Computed values

bare Cu(111), surface Cu atom (bonded to 9 Cu, and to F of the adsorbate; level with the adsorbate-free surface's top heavy atom; one of 7 alike) beside reacted BrF3 (split into Br (on Cu) and 3 × F (on Cu)), coverage 1.14 per nm² | PBEsol ΔSCF on r2SCAN+rVV10 geometries (remark: its lab check passed, but had no case like this; other products may be lower) | Cu 2p3/2 binding energy (referenced to the Fermi level, calibrated to one measured line) 932.38 eV | Cu 2p3/2 relative binding energy (substrate line set to zero) -0.43 eV